{"compound": "reaction Rh(acac)(cod)* → Rh(CH3C(O)CHC(CH2)O)(cod)* + H* on Rh(111) precovered with 2.5 CH3 per nm²", "system": "1.57 nm² cell, acac: acetylacetonate, cod: 1,5-cyclooctadiene", "method": "rev-vdW-DF2", "remark": "the search may have missed a lower arrangement of the layer", "C-H distance in the transition state (breaking bond) [Å]": 1.41, "magnitude of the transition state's imaginary frequency (rigid slab) [cm-1]": 708, "net Bader charge on the adsorbate in the transition state [e]": -0.31, "zero-point correction to the forward barrier [eV]": -0.15}
{"compound": "elementary step cyclo[C(C(CH)(CH₃))CHCHC(CH₂)CHCH]* + O* -> cyclo[C(C(C)(CH₃))CHCHC(CH₂)CHCH]* + OH* on the Ru(0001) surface", "method": "rev-vdW-DF2", "C-H distance in the transition state (breaking bond) [Å]": 1.49, "H-O distance in the transition state (forming bond) [Å]": 1.26, "magnitude of the transition state's imaginary frequency (rigid slab) [cm-1]": 1571, "net Bader charge on the adsorbate in the transition state [e]": -1.52, "zero-point correction to the forward barrier [eV]": -0.11}
{"compound": "reaction Mo((CH3)3CN)2(N(CH3)2)2* → Mo((CH3)3CN)2(CH3NCH2)(N(CH3)2)* + H* on Mo(110) precovered with 9.1 H per nm²", "system": "1.75 nm² of surface per periodic cell", "method": "rev-vdW-DF2", "C-H distance in the transition state (breaking bond) [Å]": 1.60, "magnitude of the transition state's imaginary frequency (rigid slab) [cm-1]": 912, "net Bader charge on the adsorbate in the transition state [e]": -1.67, "zero-point correction to the forward barrier [eV]": -0.15}